DFT results

rev-vdW-DF2 run on Hf(MeCp)2(CH3) adsorbed on Si-terminated HfSi(210) (axes b < c < a) finished: closest Hf(ads)–Si(surf) contact = 2.68 Å, shortest bond from adsorbate Hf to surface Hf = 3.29 Å, closest C(ads)–Hf(surf) contact = 2.45 Å, closest H(ads)–Hf(surf) contact = 2.17 Å, r_max(Hf–C), adsorbate-internal bonds = 2.83 Å, d_max(C-C) within the adsorbate = 1.50 Å